1. one O$_2$ molecule on suspended single-layer hexagonal BN with a triangular B_6N_3 vacancy whose 9 edge atoms are singly H-passivated: rev-vdW-DF2 on r²SCAN+rVV10 geometries (remark: r2SCAN+rVV10 missed its lab check on the few such cases measured) adsorption energy (in its physisorption well, negative if bound) -0.127 eV
2. one Ne atom on free-standing monolayer h-BN with a 13-atom hole (the three rings about one B) whose 9 rim atoms each carry one H: rev-vdW-DF2 on r²SCAN+rVV10 geometries (remark: r2SCAN+rVV10 missed its lab check on the few such cases measured) adsorption energy (in its physisorption well, negative if bound) -0.052 eV